Calculations on substitutional calcium on the silicon site in 4H-silicon carbide (4H, k site of the Si sublattice, charge state -1 with S = 1/2, near-Cs symmetry) with r2SCAN on HSE06 geometries yield a net spin on all the C atoms of 0.91 electrons, a net spin on all the Ca atoms of 0.07 electrons and a net spin on all the Si atoms of 0.02 electrons.